DFT results

wurtzite AlN in P63mc, Y on Al's site next to interstitial N, charge 0, spin 1/2, about Cs symmetry, nucleus: N with 1 N at 1.34 Å, 2 Al at 1.79 to 1.91 Å and 1 Y at 2.29 Å, part of the defect and with the most spin, mean of 2 alike
functional: DD-PBE0 on HSE06 geometries
isotropic ¹⁴N hyperfine coupling a: 11.2 MHz
axial ¹⁴N hyperfine coupling b (A∥ = a + 2b): 21.1 MHz
quadrupole coupling eQVzz/h of ¹⁴N: -4.29 MHz
net spin on the atom (in its Voronoi cell): 0.397 electrons